Calculated properties

At the hybrid DFT (HSE06) level, a Ti vacancy in a stack of monoclinic HfO2(010) between TiN(001) electrodes with 3.7 more O per nm² (in the interfacial atomic layer of the electrode at interface 1, 5 N and 1 O nearest neighbours, areal density 9.4×10¹³ cm⁻²) (remark: one site in one model; a hybrid's energy for a metal is a doubtful reference; not checked against measurements) shows a formation energy at the electrode's Fermi level (against hcp Ti) of 4.30 eV.